sodium gallium hydride (Na₂Ga₃H₁₁) (Pm); r2SCAN; formation energy: -0.1 eV per atom
cobalt technetium oxide (CoTcO₄) (Cmmm); r2SCAN+U+rVV10; largest atomic moment: 2.49 μB; size of the spin polarisation at Fermi level: 100 %